Computed values

Formula & Space group & Case & Theory & Remark & Result \\
\hline
AsScY & P4/nmm & - & HISS & - & density of electronic states g(E) within roughly 0.2 eV on either side of the Fermi level 0.534 states/eV per atom \\
Mo2NbV6 & C2/m & (100) surface, slab thickness = 9.1 Å & r²SCAN+D3(BJ)-ATM+SOC & - & density of electronic states g(E) within roughly 0.2 eV on either side of the Fermi level 1.120 states/eV per atom \\
Ni8Ru & I4/mmm & (101) surface, slab thickness = 12.7 Å & HSE06 & doubtful: the cells may be in different spin or electronic states, so their differences needn't come from the stated change & density of electronic states g(E) within roughly 0.2 eV on either side of the Fermi level 0.252 states/eV per atom; spin polarization near the Fermi level -0.52 % \\
Ni5Sn & Cmmm & (100) surface, slab thickness = 5.5 Å & BEEF-vdW & - & density of electronic states g(E) within roughly 0.2 eV on either side of the Fermi level 1.418 states/eV per atom; spin polarization near the Fermi level -54.05 %; maximum spin magnetic moment on a single atom 0.418 μB \\
IrCo2Al & - & (110) film, about 7 Å thick, with Ga for the outermost Al & GGA-PBEsol & - & density of electronic states g(E) within roughly 0.2 eV on either side of the Fermi level 1.316 states/eV per atom; spin polarization near the Fermi level -13.97 %; maximum spin magnetic moment on a single atom 0.694 μB \\
CaF6Tc & Fm-3m & (110) surface, slab thickness = 8.8 Å & HSE06 & - & density of electronic states g(E) within roughly 0.2 eV on either side of the Fermi level 0.654 states/eV per atom \\
AsNTi2 & R3m & (11-20) surface, slab thickness = 7.8 Å & r²SCAN & - & density of electronic states g(E) within roughly 0.2 eV on either side of the Fermi level 0.423 states/eV per atom \\
Te6V2Zr & C2/m & - & HSE06+D3(BJ) & - & density of electronic states g(E) within roughly 0.2 eV on either side of the Fermi level 0.303 states/eV per atom; spin polarization near the Fermi level 15.06 %; maximum spin magnetic moment on a single atom 1.944 μB \\
Co2Si2Y & I4/mmm & (100) surface, slab thickness = 11.5 Å & rev-vdW-DF2 & - & density of electronic states g(E) within roughly 0.2 eV on either side of the Fermi level 0.769 states/eV per atom \\
Al2Ti & Pmmn & (010) surface, slab thickness = 3.7 Å & GGA-PBEsol & - & density of electronic states g(E) within roughly 0.2 eV on either side of the Fermi level 1.227 states/eV per atom \\
AlAu4Mg2Sr & R-3m & (10-10) surface, slab thickness = 3.9 Å & HSE06 & - & density of electronic states g(E) within roughly 0.2 eV on either side of the Fermi level 0.499 states/eV per atom \\
Mg8Pd2Sn3 & Cmmm & (100) surface, 8.7 Å film & GGA-PBEsol & doubtful & density of electronic states g(E) within roughly 0.2 eV on either side of the Fermi level 0.370 states/eV per atom \\